{"formula": "nitrogen-doped ZrO₂, monoclinic P21/c polymorph, 3.12% anion-site substitution, 1.56% of O sites vacant as compensation", "case": "constrained to polar-phase (001) (ε_biaxial = 0%), own most stable orientation, Zr₃₂O₆₁N₂ per cell", "xc": "DFT-r2SCAN", "remark": "not checked against measurements", "shortest axis of the pseudocubic unit cell [angstrom]": 5.075, "intermediate-length cell edge in the pseudocubic setting [angstrom]": 5.281, "longest pseudocubic lattice parameter [angstrom]": 5.325}
{"formula": "monoclinic P21/c Hf₀.₅Zr₀.₅O₂ with 6.25% cation-site Er doping and 1.56% of O sites vacant for charge compensation", "case": "lattice-matched to the polar phase's (001) plane under +2% biaxial strain, own minimum-energy orientation, cation disorder from a single Hf₁₅Zr₁₅Er₂O₆₃ SQS", "xc": "DFT (LDA)", "remark": "not checked against measurements", "shortest axis of the pseudocubic unit cell [angstrom]": 5.111, "intermediate-length cell edge in the pseudocubic setting [angstrom]": 5.115, "longest pseudocubic lattice parameter [angstrom]": 5.310}
{"formula": "monoclinic P21/c ZrO₂ with 6.25% cation-site Sc doping and 1.56% of O sites vacant for charge compensation", "case": "lattice-matched to the polar phase's (111) plane under +2% biaxial strain, own minimum-energy orientation, cation disorder from a single Zr₃₀Sc₂O₆₃ SQS", "xc": "DFT (LDA)", "remark": "not checked against measurements", "shortest axis of the pseudocubic unit cell [angstrom]": 4.928, "intermediate-length cell edge in the pseudocubic setting [angstrom]": 5.070, "longest pseudocubic lattice parameter [angstrom]": 5.295}
{"formula": "tetragonal (P42/nmc) ZrO2 with Y on 6.25% of the cation sites and Ta on 6.25% of the cation sites", "case": "stress-free, one quasi-random Zr28Y2Ta2O64 cell", "xc": "r2SCAN+rVV10", "remark": "not checked against measurements", "shortest axis of the pseudocubic unit cell [angstrom]": 5.089, "intermediate-length cell edge in the pseudocubic setting [angstrom]": 5.100, "longest pseudocubic lattice parameter [angstrom]": 5.206}
{"formula": "tetragonal P42/nmc HfO₂ with Ce substituting 25% of the cations", "case": "fully relaxed, single Hf₂₄Ce₈O₆₄ SQS", "xc": "DFT-PBEsol", "remark": "the tetragonal cell is distorted, and is tetragonal only on average", "shortest axis of the pseudocubic unit cell [angstrom]": 5.143, "intermediate-length cell edge in the pseudocubic setting [angstrom]": 5.151, "longest pseudocubic lattice parameter [angstrom]": 5.251}
{"formula": "Si-doped monoclinic ZrO₂ (P21/c) with 18.8% of cation sites substituted", "case": "fully relaxed, single Zr₂₆Si₆O₆₄ SQS", "xc": "DFT (LDA)", "remark": "not checked against measurements; the monoclinic phase is strongly distorted; a more distorted form of the stress-free monoclinic phase is lower", "shortest axis of the pseudocubic unit cell [angstrom]": 5.007, "intermediate-length cell edge in the pseudocubic setting [angstrom]": 5.023, "longest pseudocubic lattice parameter [angstrom]": 5.262}
{"formula": "HfO₂ in the antipolar orthorhombic phase, space group Pbca (No. 61)", "case": "epitaxially strained to the (001) plane of the polar phase at -2% biaxial strain, in its own lowest-energy orientation", "xc": "r2SCAN+rVV10", "remark": "not checked against measurements", "shortest axis of the pseudocubic unit cell [angstrom]": 4.918, "intermediate-length cell edge in the pseudocubic setting [angstrom]": 5.126, "longest pseudocubic lattice parameter [angstrom]": 5.224}
{"formula": "scandium and hydrogen co-doped monoclinic HfO₂ (P21/c) with cation-site and anion-site dopant fractions of 3.12% and 1.56% respectively", "case": "fully relaxed, single Hf₃₁ScO₆₃H SQS", "xc": "r2SCAN+rVV10", "remark": "not checked against measurements", "shortest axis of the pseudocubic unit cell [angstrom]": 5.093, "intermediate-length cell edge in the pseudocubic setting [angstrom]": 5.177, "longest pseudocubic lattice parameter [angstrom]": 5.263}
{"formula": "monoclinic (P21/c) ZrO₂ with La on 3.12% and Al on 3.12% of cation sites and compensating vacancies on 1.56% of O sites", "case": "fully relaxed, single Zr₃₀LaAlO₆₃ SQS", "xc": "DFT (LDA)", "remark": "not checked against measurements", "shortest axis of the pseudocubic unit cell [angstrom]": 5.090, "intermediate-length cell edge in the pseudocubic setting [angstrom]": 5.167, "longest pseudocubic lattice parameter [angstrom]": 5.255}
{"formula": "tetragonal P42/nmc HfO₂ with Ti substituting 6.25% of the cations", "case": "lattice-matched to the polar phase's (111) plane under -1% biaxial strain, own minimum-energy orientation, cation disorder from a single Hf₃₀Ti₂O₆₄ SQS", "xc": "DFT (LDA)", "remark": "not checked against measurements; the tetragonal cell is distorted, and is tetragonal only on average", "shortest axis of the pseudocubic unit cell [angstrom]": 5.011, "intermediate-length cell edge in the pseudocubic setting [angstrom]": 5.012, "longest pseudocubic lattice parameter [angstrom]": 5.126}
{"formula": "monoclinic (P21/c) Hf₀.₅Zr₀.₅O₂ with La on 6.25% and Si on 3.12% of cation sites and compensating vacancies on 1.56% of O sites", "case": "fully relaxed, single Zr₁₅Hf₁₄La₂SiO₆₃ SQS", "xc": "r2SCAN+rVV10", "remark": "not checked against measurements", "shortest axis of the pseudocubic unit cell [angstrom]": 5.172, "intermediate-length cell edge in the pseudocubic setting [angstrom]": 5.184, "longest pseudocubic lattice parameter [angstrom]": 5.355}
{"formula": "Hf₀.₅Zr₀.₅O₂ in the antipolar Pbca structure with a cation-site Ge doping level of 6.25%", "case": "lattice-matched to the polar phase's (111) plane under -3% biaxial strain, own minimum-energy orientation, cation disorder from a single Hf₁₅Zr₁₅Ge₂O₆₄ SQS", "xc": "DFT-r2SCAN", "remark": "not checked against measurements", "shortest axis of the pseudocubic unit cell [angstrom]": 4.969, "intermediate-length cell edge in the pseudocubic setting [angstrom]": 5.016, "longest pseudocubic lattice parameter [angstrom]": 5.194}
{"formula": "Sr-doped tetragonal HfO₂ (P42/nmc, 6.25% cation substitution, 3.12% of O sites vacant for charge compensation) with dopants sequentially filling adjacent cation planes perpendicular to the b axis of the polar phase", "case": "Hf₃₀Sr₂O₆₂ periodic cell, no epitaxial constraint, relaxed lattice", "xc": "DFT-HSE06", "remark": "not checked against measurements; the tetragonal cell is distorted, and is tetragonal only on average", "shortest axis of the pseudocubic unit cell [angstrom]": 5.112, "intermediate-length cell edge in the pseudocubic setting [angstrom]": 5.127, "longest pseudocubic lattice parameter [angstrom]": 5.127}
{"formula": "antipolar orthorhombic (Pbca) ZrO2", "case": "clamped to the polar phase's (111) plane at -1% biaxial strain, in its own lowest orientation", "xc": "DFT-r2SCAN", "remark": "not checked against measurements", "shortest axis of the pseudocubic unit cell [angstrom]": 5.035, "intermediate-length cell edge in the pseudocubic setting [angstrom]": 5.081, "longest pseudocubic lattice parameter [angstrom]": 5.255}
{"formula": "monoclinic (P21/c) HfO2 with Al on 3.12% of the cation sites and Ta on 3.12% of the cation sites", "case": "stress-free, one quasi-random Hf30AlTaO64 cell", "xc": "DFT-HSE06", "remark": "not checked against measurements", "shortest axis of the pseudocubic unit cell [angstrom]": 5.111, "intermediate-length cell edge in the pseudocubic setting [angstrom]": 5.147, "longest pseudocubic lattice parameter [angstrom]": 5.300}
{"formula": "scandium and fluorine co-doped monoclinic HfO₂ (P21/c) with cation-site and anion-site dopant fractions of 12.5% and 6.25% respectively", "case": "fully relaxed, single Hf₂₈Sc₄O₆₀F₄ SQS", "xc": "DFT-PBEsol", "remark": "not checked against measurements", "shortest axis of the pseudocubic unit cell [angstrom]": 5.108, "intermediate-length cell edge in the pseudocubic setting [angstrom]": 5.162, "longest pseudocubic lattice parameter [angstrom]": 5.279}